Computed values

r2SCAN+rVV10 predicts that the etch step *Zn + *OH + HF(g) + H2O(g) → *Zn-F + H2O(g) + H2O(g) (HF turning OH into H2O, with H2O as the proton's relay) on hydroxylated wurtzite ZnO(10-10), with 3.0 terminal OH, 3.0 bridging OH and 3.0 H2O per nm² (1.34 nm² cell) has a top of the slab's occupied states relative to vacuum at the end of the step, with any evolved gas removed of -6.14 eV, a vacuum-referenced energy of the slab's lowest unoccupied state after reaction and desorption of any volatile product of -4.36 eV and a post-reaction outward dipole of the simulation cell minus that of the pre-reaction surface (any gas-phase product excluded) of -0.21 e Å. TASK predicts that interstitial O near the Al2O3/Ga-terminated GaAs(001) interface (2.4 Å into the GaAs from interface 2, the lower cation-terminated (001) face of GaAs against Al2O3, bonded to 1 As + 1 Ga at charge 0, bonded to 4 Ga at charge -2) (remark: one site in one model; its depth differs with its charge; the same calculation in HSE06 missed its lab check) has a Hubbard U of the defect level, U_eff, with q = -1 as the middle charge state of -2.86 eV. RPBE at r2SCAN's lattice gives Si-site vanadium complexed with a C-on-Si antisite defect in 4H-SiC (4H polytype, charge +1, Cs symmetry) (remark: the defect has a further local mode, which wasn't calculated) an average C–C bond length over 4 bonds to the defect C of 1.657 angstrom. r2SCAN predicts that KTaO3 [Pm-3m] (cubic perovskite structure, in tension along [110], other stresses relaxed) (remark: run without spin, though a magnetic state lies lower at the highest stress; past the first instability in r2SCAN) has a lateral strain in the [001] direction at 30% elongation of -2.6 %, a lateral strain in the [001] direction at 32.5% elongation of -2.7 %, a lateral strain in the [001] direction at 35% elongation of -2.8 %, a lateral strain in the [001] direction at 37.5% elongation of -2.9 %, a lateral strain in the [001] direction at 40% elongation of -2.9 % and a lateral strain in the [001] direction at 42.5% elongation of -3.0 %. RPBE//rev-vdW-DF2 predicts that H2 adsorbed on Rh(211) precovered with 2.2 acac per nm² (1.78 nm² cell, acac: acetylacetonate) (remark: the same calculation in rev-vdW-DF2 missed its lab check on clean surfaces; it may split as it lands; the clean surface's cell may differ in width) has a ΔE_ads relative to the clean surface (positive = weaker adsorption) of 0.32 eV. RPBE on rescaled r2SCAN geometries predicts that an isolated 0.68 nm thick (11-20) slab of Ru [P6_3/mmc] (5 atomic layers, with 5 O atoms/nm² adsorbed in an ordered layer on the top face) (remark: functionals differ widely on its moments) has a max. site magnetic moment of 0.46 μB, an algebraically smallest magnetic moment on any atom (largest moment defined as positive) of -0.23 μB and a sum of local magnetic moments per 11-atom cell of 0.43 μB. RPBE//rev-vdW-DF2 gives cyclo-CH2CH2CH2CHCHCH/Ti5Si3(0001) (Si/Ti termination) (remark: the same calculation in rev-vdW-DF2 missed its lab check; the program warned about an electronic state) a ΔEf [CH4(g)/H2(g) reference] of 5.94 eV. r2SCAN+rVV10 predicts that a C atom (in C3H8N; bonded to 2 H, C and N) of the adsorbed product of the step Hf(NEtMe)4 → Hf(NEtMe)3* + NEtMe* on siloxane-terminated α-quartz SiO2(0001) surface (coverage 0.70 per nm²) (remark: the product may have lower forms) has a d(C–H) of 1.08 angstrom, a bond length d(C-C) of 1.52 angstrom, a d(C–N) of 1.56 angstrom and a height h above the top non-H atom of the adsorbate-free slab of 1.9 angstrom. r2SCAN+rVV10 gives the band of the bend of CH bonded to two C and Ru (mixed with the C-C stretch of CH bonded to two C and Ru; the 4th highest in wavenumber of 6 such; 6 modes per cell) at the reacting site after the step Ru(EtCp)2 → C14H17Ru* + H* (Ru(EtCp)2 dissociates at a C-H bond of an ethyl's CH3) on Ir(111), with a quarter layer of O in fcc hollows (2×2) (1.0 nm² cell) (remark: such values missed their lab check in r2SCAN+rVV10; the product may have lower forms) an intensity-weighted ⟨ν̃_harm⟩ of 1045 cm^-1 and a harmonic frequency ω of the deuterated analog (D for H) of 790 cm^-1. RPBE predicts that Ge3N4 [P6_3/m] (β-Si3N4-type structure, in tension along [0001], other stresses relaxed) (remark: the same calculation in r2SCAN missed its lab check) has an ideal tensile strength (first maximum of the true stress) of 31.1 GPa. a mean-field microkinetic model on RPBE//rev-vdW-DF2 (worse than guessing on published processes) predicts that Pt growth on Pt(111) by thermal ALD, half-cycle A: PtF6, half-cycle B: NH3 (doses: 10 Pa for 2 s then 100 Pa for 10 s, with 5 s purges) (remark: this model missed its lab check; saturation is unsure, as dense layers rebuild the surface; etching; that may be false, as this functional puts deposition too far uphill) has a net GPC (Pt, 200 °C) of -3.1 atoms/nm², a net GPC (Pt, 300 °C) of -210 atoms/nm² and a net GPC (Pt, 400 °C) of -47000 atoms/nm². HSE06 predicts that an O vacancy near the amorphous SiO2/β-Ga2O3(-201) interface (3.0 Å into the amorphous SiO2 from interface 1, at a site bonded to 2 Si) (remark: one site in one model; a metastable level; this method missed its lab check; includes rebonding) has a vertical level above valence band of β-Ga2O3 (charge +1 to 0) of 3.71 eV, a relaxation energy after the vertical transition from charge +1 to 0 of 2.19 eV and a configuration-coordinate difference ΔQ between the +1 and 0 charge states of 2.9 amu^½ Å.